{"compound": "Zn2OSe", "space_group": "I-42d", "system": "electrons as charge carriers", "method": "HSE06 + SOC", "highest power factor normalised by the relaxation time at 300 K [×10¹⁰ W/(m K² s)]": 1.6, "highest power factor normalised by the relaxation time at 600 K [×10¹⁰ W/(m K² s)]": 4.4, "highest power factor normalised by the relaxation time at 900 K [×10¹⁰ W/(m K² s)]": 7.9}